Computed values

Q: What does transition-state theory on r2SCAN+rVV10 give for the reaction RuCpEt(CO)2 → C9H9O2Ru* + H* (by C-H scission; RuCpEt(CO)2 = dicarbonyl(cyclopentadienyl)(ethyl)ruthenium) on W(110) (clean surface) (1.13 nm² supercell, gas pressure 10 Pa) (remark: this method missed its lab check on sticking probabilities)?
A: The log10 of the net rate per site in s⁻¹ at 150 °C, for this reaction in the absence of competing ones is 4.2, the log10 of the net rate per site in s⁻¹ at 250 °C, for this reaction in the absence of competing ones is 4.2, the log10 of the net rate per site in s⁻¹ at 350 °C, for this reaction in the absence of competing ones is 4.1 and the log10 of the net rate per site in s⁻¹ at 450 °C, for this reaction in the absence of competing ones is 4.1.

Task: estimate the transition-state theory on ωB97M-V//r2SCAN+rVV10 result for the reaction Mo(MeCp)(CO)2(NO) → Mo(MeCp)(CO)(NO)* + CO (Mo(MeCp)(CO)2(NO) = dicarbonyl(methylcyclopentadienyl)(nitrosyl)molybdenum) on H-capped silicon (100)-(2×1) surface, one H on each atom of the dimers (1.18 nm² supercell, gas pressure 10 Pa) (remark: r2SCAN+rVV10 missed its lab check on sticking probabilities).
Answer: log10 of the net rate per site in s⁻¹ at 150 °C, for this reaction in the absence of competing ones -11.6, log10 of the net rate per site in s⁻¹ at 250 °C, for this reaction in the absence of competing ones -9.6, log10 of the net rate per site in s⁻¹ at 350 °C, for this reaction in the absence of competing ones -8.2 and log10 of the net rate per site in s⁻¹ at 450 °C, for this reaction in the absence of competing ones -7.2